DFT results

GaN, gallium-site beryllium adjacent to gallium-site silicon / r2SCAN / energy of the lowest-lying structure found with net charge 0 and pair distance 4.5 Å, referenced to the closest pair 0.11 eV
monoclinic HfO2 (P21/c), N on O's site next to a vacancy of O / r2SCAN / energy of the lowest-lying structure found with net charge +1 and pair distance 4.81 Å, referenced to the closest pair 0.65 eV